Task: estimate the DFT-r2SCAN result for a (11-20)-oriented δ-WN surface (film 10.0 angstroms in thickness).
Answer: total density of states (TDOS) at E<sub>F</sub> 0.299 states/eV per atom

Q: What does DFT-r2SCAN give for a (010)-oriented Nb<sub>2</sub>WVO<sub>8</sub> surface in Cmm2 (film 3.4 angstroms in thickness) (remark: not the ground state)?
A: The total density of states (TDOS) at E<sub>F</sub> is 0.197 states/eV per atom, the near-E<sub>F</sub> spin polarization is -7.57 % and the maximum local spin moment is 1.955 μ_B.

Task: estimate the DFT-PBE result for δ′-Ti2N in I41/amd.
Answer: total density of states (TDOS) at E<sub>F</sub> 0.414 states/eV per atom

Task: estimate the PBE+D3(BJ) result for TiSnS<sub>2</sub>Se<sub>2</sub> in Cm.
Answer: total density of states (TDOS) at E<sub>F</sub> 0.244 states/eV per atom